First-principles data

r2SCAN gives interstitial Ti in IrO2 (P42/mnm) a partial charge on titanium from Bader analysis of 1.95 e, a Ti magnetic moment of 0 Bohr magnetons, a relaxation volume of 12.2 Å³, a d_min(Ti-O) of 1.94 angstrom and a d_min(Ti-Ir) of 2.45 angstrom.

r2SCAN on r2SCAN+rVV10 geometries gives a surface Ti atom (bonded to 5 O, and to N of the adsorbate; 0.7 Å below the adsorbate-free surface's top heavy atom) beside intact adsorbed benzotriazole on clean anatase-TiO₂(101) slab (coverage 0.86 per nm²) a ground-state q_Bader(Ti) of 2.30 e.

r2SCAN on r2SCAN+rVV10 geometries predicts that a surface Ti atom (bonded to 8 Si, and to N of the adsorbate; 0.1 Å above the adsorbate-free surface's top heavy atom; one of 2 alike) beside reacted TiCp(NMe2)3 (split into C6H18N3Ti (on Si and Ti) and C5H5 (on Ti)) on clean (001) face of TiSi₂ in the C54 structure (coverage 0.64 per nm²) (remark: the thin slab distorts; the surface is metastable, as it has a lower form; other products may be lower) has a ground-state q_Bader(Ti) of 1.39 e and a q_Bader(Ti) with the core hole (hole charge included) of 0.98 e.

r2SCAN on r2SCAN+rVV10 geometries gives a surface Ti atom (bonded to H and 9 Ti; level with the adsorbate-free surface's top heavy atom; one of 2 alike) beside reacted MeOH (split into CH3O (on Ti) and H (on Ti)) on bare Ti(0001) (coverage 0.84 per nm²) (remark: other products may be lower) a ground-state q_Bader(Ti) of -0.01 e, a q_Bader(Ti) with the core hole (hole charge included) of -0.56 e and a max–min spread in initial-state Ti 2p3/2 chemical shifts among like atoms of 0.06 eV.

r2SCAN on r2SCAN+rVV10 geometries gives a Ti atom (in I3Ti; bonded to 3 I, and to 4 Rh of the surface) of reacted TiI4 (split into I3Ti (on Rh) and I (on Rh)) on bare Rh(111) slab (coverage 1.01 per nm²) (remark: other products may be lower) a ground-state q_Bader(Ti) of 1.41 e, a q_Bader(Ti) with the core hole (hole charge included) of 1.07 e and a Bader electrons gained by the adsorbate upon core-hole creation (overestimates the charge transfer) of 1.22.

r2SCAN on r2SCAN+rVV10 geometries gives a Ti atom (in Cl3Ti; bonded to 3 Cl, and to 2 O of the surface) of the adsorbed product of the step O-H* + TiCl4 → O-TiCl3* + HCl on hydroxylated rutile SnO₂(110), 4.7 OH_t and 4.7 OH_b per nm² (coverage 0.78 per nm²) (remark: the product may have lower forms) a ground-state q_Bader(Ti) of 2.12 e, a q_Bader(Ti) with the core hole (hole charge included) of 1.89 e and a Bader electrons gained by the adsorbate upon core-hole creation (overestimates the charge transfer) of 0.48.

r2SCAN predicts that a Ti atom (bonded to 5 N at 2.03 to 2.12 Å; 2.2 Å from the defect's centre; 2.1 Å into the electrode from the electrode's other outer plane) at an N vacancy (4.2 Å into the electrode from the electrode's outer plane) in a stack of a-HfO₂ between two TiN(001) contacts (remark: one small model of the interface; the stack has a lower, rebuilt form) has a q_Bader(Ti) in the ground state of 1.56 e.

r2SCAN predicts that decohesion at a (111) layer of titanium atoms substituting for iridium in Ir (iridium) (Fm3̄m, No. 225) (3.91 Ti per nm² or 1 per 4 primitive cells of the plane, neutral cell, cut between atomic planes 2.22 Å apart, with Ti in the crystal before cleaving) has a partial charge on titanium from Bader analysis of 1.62 e, a d_min(Ti-Ir) of 2.715 angstrom and a dilation normal to the plane of the sheet of 0.04 angstrom.

r2SCAN on r2SCAN+rVV10 geometries predicts that a surface Ti atom (bonded to 5 N, and to N of the adsorbate; level with the adsorbate-free surface's top heavy atom; one of 3 alike) beside the adsorbed product of the step W(NtBu)2(NMe2)2 → W(NtBu)2(NMe2)* + NMe2* on bare TiN (100) substrate (coverage 0.86 per nm²) (remark: the product may have lower forms) has a ground-state q_Bader(Ti) of 1.87 e, a q_Bader(Ti) with the core hole (hole charge included) of 1.50 e and a max–min spread in initial-state Ti 2p3/2 chemical shifts among like atoms of 0.30 eV.

r2SCAN predicts that Cᵢ-Ti(Si) in 4H-carborundum (4H polytype, charge 0, on the Si site with 4 C at 1.88 to 1.89 Å and the C site with 4 Si at 1.89 Å, atom: Ti with 6 C at 2.01 to 2.80 Å, part of the defect) has a Ti Bader charge q (ground state) of 1.71 e.

r2SCAN gives Tiᵢ migration in ZrB₂ (zirconium boride) (P6/mmm, No. 191) a net Bader charge of the Ti atom in the transition state of 0.73 e, a magnetic moment of Ti at the transition state of 0.41 Bohr magnetons, a transition-state relaxation volume of 22.7 Å³, a shortest Ti-B interatomic distance at the saddle point of 1.91 angstrom and a shortest Ti-Zr interatomic distance at the saddle point of 2.22 angstrom.

r2SCAN predicts that Ti on Ru's site in amorphous Ru46W28N26 (mean over sites) (remark: a learned potential made the glass) has an atoms-in-molecules (AIM) charge on Ti of 1.52 e, a volume of the Bader basin of Ti of 8.9 Å³, a μ(Ti) of 0 Bohr magnetons and a nearest-neighbor distance of Ti of 1.97 angstrom.